thermal ALD of Ni on Ni(111) from Ni(CH2CHCH2)Cp, then (CH3)2NNH2, doses: 10 Pa for 2 s then 100 Pa for 10 s, with 5 s purges | a mean-field microkinetic model on optB88-vdW//rev-vdW-DF2 (worse than guessing on published processes) (remark: this model missed its lab check; the model has no sink for the precursor's carbon, so any that stays limits growth; no growth of Ni, with solid C favoured; that may be false, as this functional puts deposition too far uphill) | net growth per cycle of nickel at a deposition temperature of 100 °C 0.00 atoms/nm² | net growth per cycle of nickel at a deposition temperature of 200 °C 0.00 atoms/nm² | net growth per cycle of nickel at a deposition temperature of 300 °C 0.00 atoms/nm² | net growth per cycle of nickel at a deposition temperature of 400 °C 0.015 atoms/nm²